{"compound": "Si4C3Ge", "space_group": "P-43m", "system": "neutral C vacancy, 64-atom cell", "method": "PBE+D3", "remark": "doubtful", "density of states N(E) averaged over approximately EF ± 0.4 eV [states/eV per atom]": 0.084}